First-principles data

CF₃ on unpassivated, bare W(110), molecularly adsorbed at 0.88 per nm² by vdW-DF2 (remark: at best metastable, as a reacted form is lower in r2SCAN+rVV10) → shortest bond from adsorbate C to surface W 2.27 Å